According to PET-OMat-S (machine-learned potential), a neutral In-on-Sc antisite in InScAlN3 (P3m1) (24-atom cell, from the pure elements) has an E_f of 4.75 eV. At the optB88-vdW level, a substitutional Sn impurity at the Al site (Sn_Al) in cubic CoNi3Al4 (Im-3m) (1 in 16) (remark: doubtful: it includes the strain energy of another functional's geometry) shows a substitution energy E_sub of 1.82 eV. At the GGA-PBEsol level, MnFe2Co (P3m1) shows an elastic modulus C13 of 167.7 GPa, an elastic modulus C33 of 625.2 GPa, an elastic modulus C44 of 165.3 GPa, a Poisson's ratio from the Hill-averaged bulk and shear moduli of 0.261, a longitudinal sound velocity v_l (polycrystalline) of 7.636 km s⁻¹ and a transverse elastic wave velocity in the polycrystal of 4.340 km s⁻¹. At the LDA level, an atomically thin sheet of rhombohedral SnHgSeTe (R3m) (2 layers) (remark: doubtful) shows a work function φ of 4.59 eV.